Simulation summary

With rev-vdW-DF2, we obtain for the reaction Mo(CH2CHCH2)Cp(CO)2* → Mo(CH2CCH2)Cp(CO)2* + H* on Mo(321) precovered with 6.6 CO per nm² (lateral cell area: 1.67 nm²) (remark: this method missed its lab check on clean surfaces' barriers; the barrier may be far too high, as the path may not begin at the reactant's lowest pose; the clean surface was searched harder than the layer) a ΔE$_{TS}$ relative to the clean surface (gas-phase reference for both) of 1.91 eV.

With DFT-HSE06, we obtain for a Lu$_{\mathrm{Hf}}$-Lu$_{\mathrm{Hf}}$ pair in m-hafnium oxide (charge -1, spin 1/2, about C1 symmetry, nucleus: Lu with 7 O at 2.15 to 2.32 Å, part of the defect, 2.3 Å from the atom with the most spin) (remark: this charge is never the stable one) a net unpaired spin inside the atomic Voronoi polyhedron of -0.003 electrons, a l = 0 projected spin population in the atom's PAW sphere of -0.001 electrons, a p contribution to the site's PAW-sphere spin magnetisation of -0.001 electrons, a d-orbital spin population in the atom's PAW sphere of -0.007 electrons and a f-projected spin magnetization within the atom's PAW sphere of 0.004 electrons.

With DFT-r2SCAN, we obtain for S substituting for Si at the coincidence interface of tetragonal WSi$_{2}$(110) with N-terminated TiN(111) (on the highest-compression Si site, 1 solute per 0.71 nm², 4:9 surface-cell ratio, 0.2° in-plane rotation, TiN under 1.2% and 0.4% strain) (remark: not checked against measurements; an idealized interface, with no sites tried inside the TiN; the solute relaxes over 1 Å off that site) a solute segregation energy, referenced to a substitutional site in bulk WSi$_{2}$ (negative values favour segregation) of -0.13 eV.

Calculations on the etch step (*Ge)SiHCl2 + HCl(g) → *GeH + SiHCl3(g) (HCl breaking the last Si-Ge back bond) on H-terminated Ge(111) (one H per surface Ge atom) (1.25 nm² slab model) with transition-state theory on RPBE//r2SCAN+rVV10 (remark: r2SCAN+rVV10 missed its lab check on barriers) yield a log10 of the elementary-step rate per free surface site in s⁻¹ from the gas at p = 1 Torr and T = 25 °C of -25.7, a log10 of the elementary-step rate per free surface site in s⁻¹ from the gas at p = 1 Torr and T = 250 °C of -13.5 and a log10 of the elementary-step rate per free surface site in s⁻¹ from the gas at p = 1 Torr and T = 600 °C of -6.9.

With DFT-PBEsol, we obtain for the band of the O-H stretch of OH bonded to Si (2 modes per cell) at the reacting site before the step O-H* + HfCl4 → O-HfCl3* + HCl on TMS-functionalized SiO$_{2}$(101) (α-cristobalite, 2.4 OTMS and 2.4 OH per nm²) (A$_{cell}$ = 1.6 nm²) (remark: not checked against measurements; one of several forms of this termination) an IR band intensity per simulation cell (electric field along the surface normal) of 11 km/mol.

Calculations on a vanadium atom occupying a titanium lattice site in anatase titanium dioxide (charge -1, spin 1, about C2v symmetry, nucleus: Ti with 6 O at 1.88 to 1.99 Å, 3.75 Å from the atom with the most spin, mean of 2 alike) with DD-PBE0 on HSE06 geometries (remark: not checked against measurements) yield a quadrupole coupling constant eQV_zz/h for titanium-47 of -9.60 MHz.

Calculations on an O atom (neighbours Ga at 1.83 Å (which has 4 O), Ga at 1.87 Å (4 O), Zn at 2.00 Å (4 O)) in amorphous Ga-Zn-O with Ga:Zn = 2:1 (pristine, quenched model 5, 1 eV broadening, energies calibrated against the measured ZnO peak) with r2SCAN with a full core hole (remark: such values missed their lab check; a learned potential made the glass) yield an E$_{onset}$ (O K-edge, σ = 0.25 Mb) of 532.63 eV, a centroid energy of the O K-edge absorption spectrum between 528 and 548 eV of 538.49 eV, a location of the 1st of 4 maxima in the O K-edge absorption cross-section of 536.0 eV, an O K-edge absorption peak energy (2nd of 4 peaks) of 537.8 eV, a photon energy at the 3rd of 4 O K-edge absorption maxima of 541.0 eV and an O K-edge XANES peak energy (peak 4 of 4) of 546.3 eV.

With DD-RSH-CAM, we obtain for the Ir$_{\mathrm{Ge}}$ defect in rutile germanium dioxide (#136) (remark: spin-orbit coupling matters here, and is left out; less sure for a partly filled d or f shell; the host's gap may be too wide) a (0/1+) CTL above the VBM of 2.13 eV, a (0/1+) CTL below the CBM of 3.06 eV, a (1−/0) CTL above the VBM of 3.56 eV and a (1−/0) CTL below the CBM of 1.63 eV.

With a mean-field microkinetic model on optB88-vdW//rev-vdW-DF2 (worse than guessing on published processes), we obtain for AB-type thermal ALD of MoSi$_{2}$ on silicon-terminated hexagonal MoSi$_{2}$(10$\bar{1}$1) (A = MoF$_{5}$, B = Si$_{3}$H$_{8}$) (doses: 10 Pa for 2 s then 100 Pa for 10 s, with 5 s purges) (remark: this model missed its lab check; some by-products' volatility is assumed; saturation is unsure, as dense layers rebuild the surface; self-limited growth) a net growth per cycle (GPC) of Mo at 100 °C of 3.6 atoms/nm² and a net growth per cycle (GPC) of Si at 100 °C of 6.9 atoms/nm².

Calculations on the band of the symmetric C-H stretch of CH3 bonded to Si (3 modes per cell) at the reacting site after the step SiMe3(NMe2) → SiMe3* + NMe2* on Ru(0001), with a quarter layer of O in hcp hollows (2×2) (1.0 nm² cell) with rev-vdW-DF2 (remark: the product may have lower forms) yield a d$_{avg}$ of the bonds involved in the stretching mode of 1.103 Å.

With rev-vdW-DF2, we obtain for the band of the Al-N stretch of N bonded to Al and two C (one mode per cell) at the reacting site after the step Hf(NMe2)4 → Hf(NMe2)3* + NMe2* on bare AlN(10-10) (0.9 nm² cell) (remark: the product may have lower forms) a d$_{avg}$ of the bonds involved in the stretching mode of 1.899 Å.

Calculations on HfO$_{2}$ with the monoclinic P21/c structure and dual cation substitution by Sr (6.25%) and Nb (12.5%) (fully relaxed Hf$_{26}$Nb$_{4}$Sr$_{2}$O$_{64}$ supercell, one special quasi-random structure) with HSE06 on r2SCAN+rVV10 geometries (remark: not checked against measurements) yield an offset of the highest occupied level from that of the polar Pca2_1 phase, aligned at the anions of -0.02 eV and a conduction band minimum relative to that of the polar Pca21 phase (aligned at the anions) of -0.03 eV.